| Formula | Symmetry | System | Method | Remark | Result |
|---|---|---|---|---|---|
| Pt2Ag5 | - | (100) film, about 9 Å thick ({310} on the underlying cubic axes) | DFT-r2SCAN | doubtful | density of states within about 0.2 eV of the Fermi level 0.268 states/eV per atom |
| Ag$_3$Cu$_7$ intermetallic | #123 | - | DFT-HSE06 | - | density of states within about 0.2 eV of the Fermi level 0.250 states/eV per atom |
| Ba3Au2Ge4 | C2/m | - | TM | - | density of states within about 0.2 eV of the Fermi level 0.567 states/eV per atom |
| NiCu4Al2 | Cm | - | DFT-HSE06 | - | density of states within about 0.2 eV of the Fermi level 0.246 states/eV per atom |
| WRu$_3$Al$_2$ intermetallic | #123 | - | DFT-HSE06 | - | density of states within about 0.2 eV of the Fermi level 0.315 states/eV per atom |
| VCo5 | Cmmm | (010) surface, 10.5 Å film | vdW-DF-cx | doubtful | density of states within about 0.2 eV of the Fermi level 1.318 states/eV per atom; spin polarisation near the Fermi level -44.29 %; largest spin moment on one atom 1.096 μB |
| GdVO$_3$ (gadolinium vanadium oxide) | #62 | (100)-oriented surface, 11.2 Å thick layer | DFT-PBEsol | not the ground state | density of states within about 0.2 eV of the Fermi level 0.736 states/eV per atom; spin polarisation near the Fermi level 40.61 %; largest spin moment on one atom 6.885 μB |
| Hf2Ti4In2C | I4/mmm | - | r2SCAN+SOC | - | density of states within about 0.2 eV of the Fermi level 0.900 states/eV per atom |
| LaIrAl3 | I4mm | (100) surface, 8.6 Å film | vdW-DF-C09 | doubtful | density of states within about 0.2 eV of the Fermi level 0.639 states/eV per atom |
| Y$_2$ScCu$_3$ intermetallic | #123 | - | SG4 | - | density of states within about 0.2 eV of the Fermi level 0.622 states/eV per atom |
| TiCo6Al5 | Cmmm | (010) surface, 18.1 Å film | DFT-PBEsol | - | density of states within about 0.2 eV of the Fermi level 0.577 states/eV per atom |
| WNi$_2$ intermetallic | #71 | (110)-oriented surface, 10.6 Å thick layer | HISS | - | density of states within about 0.2 eV of the Fermi level 0.420 states/eV per atom |
| Mg2Pd3Sn | P-3m1 | (11-20) surface, 11.3 Å film | AM05 | - | density of states within about 0.2 eV of the Fermi level 0.398 states/eV per atom |
| Hf2Se3 | C2/c | (010) surface, 11.1 Å film | DFT (LDA) | - | density of states within about 0.2 eV of the Fermi level 0.568 states/eV per atom |
| Hf$_3$Se (hafnium selenide) | #82 | (100)-oriented surface, 10.8 Å thick layer | AM05 | - | density of states within about 0.2 eV of the Fermi level 0.888 states/eV per atom |
| Zr2ZnAl | - | (010) film, about 8 Å thick (on the ordered crystal's own axes), with Mg for the outermost Al | DFT-r2SCAN | - | density of states within about 0.2 eV of the Fermi level 1.068 states/eV per atom |